ordered Ge₀.₈₇₅Si₀.₁₂₅ (space group Pm, No. 6) by HSE06 => computed band gap 0.94 eV
LaVO3 (space group Pnma) by r²SCAN+U, with HSE06's ε∞ => max. Gamma-point phonon frequency (incl. LO/TO splitting) 712 cm-1, maximum principal refractive index n_max 2.31
LuPd₃Se₄ (space group Pm3̄n, No. 223) by r2SCAN => B_0 100 GPa
Mg₄Sb₂Te (space group R3̄m, No. 166), temperature: 300, bands: hse06, carriers: electrons, doping: 19 by strained cells' stresses (r²SCAN) => AMSET input longitudinal modulus 78 GPa